Calculated properties

Sr6AlFeO2 in Fm-3m, #225, -0.5% [111] uniaxial strain
functional: r2SCAN meta-GGA
remark: doubtful: the cell isn't fully relaxed; without LO-TO splitting
highest zone-center phonon: 236 cm⁻¹

CsK2Br3 in I4/mmm
functional: rSCAN
calculated smallest direct gap: 4.692 eV

ordered Si2.5Ge1.5C in R3m, #160
functional: r2SCAN meta-GGA
formation energy: 0.34 eV per atom

BaLa in Cmmm
functional: r2SCAN meta-GGA
lowest optical phonon at the zone centre (negative if imaginary): 14.73 cm⁻¹

FrLuS2 in P63/mmc, #194, keeping the FrLuSe2 lattice
functional: DD-r²SCANH
calculated smallest direct gap: 3.681 eV

L21 ZrNi2In
functional: r2SCAN meta-GGA
formation energy: -0.44 eV per atom

MgZnTe2 in P-4m2, +1.2% uniaxial strain along [001]
functional: HSE06 hybrid DFT
calculated band gap: 2.47 eV

MgZn5SSe5 in Cm
functional: DFT (PBEsol)
electron effective mass: 0.10 electron masses